orthorhombic palladium disulfide, neutral missing Pd atom by r2SCAN+rVV10 → change in total cell magnetization due to one vacancy 0.00 μ_B
Cu<sub>7</sub>Si (Fm-3m) by r2SCAN → formation energy -0.04 eV per atom
Ba3Sc2MoO9 (P-3m1) by r2SCAN → magnetic moment per atom 0.00 μB per atom
Be<sub>15</sub>CoS<sub>16</sub> (I-43m) by HSE06 → calculated E<sub>g</sub> 3.32 eV